At the transition-state theory on rev-vdW-DF2//r²SCAN+rVV10 (no better than guessing on published processes) level, the initial uptake of RuO4 with no inhibitor on bare Ru(0001) versus hydroxylated hexagonal La2O3(0001), with 10.0 OH per nm² (p_precursor = 10 Pa) (remark: this method missed its lab check on sticking probabilities; first steps on ideal surfaces, not a film's selectivity; the limits are for a further step that takes 1 s or no time; the slab has a lower form; this approach missed its lab check on selectivity; uptake on Ru(0001) may be too high) shows a lower limit of log10 of the uptake rate on Ru(0001) over that on La2O3 (150 °C) of 0.8, a lower limit of log10 of the uptake rate on Ru(0001) over that on La2O3 (250 °C) of 1.5, a lower limit of log10 of the uptake rate on Ru(0001) over that on La2O3 (350 °C) of 1.9, a upper limit of log10 of the uptake rate on Ru(0001) over that on La2O3 (150 °C) of 10.6, a upper limit of log10 of the uptake rate on Ru(0001) over that on La2O3 (250 °C) of 11.9 and a upper limit of log10 of the uptake rate on Ru(0001) over that on La2O3 (350 °C) of 12.8.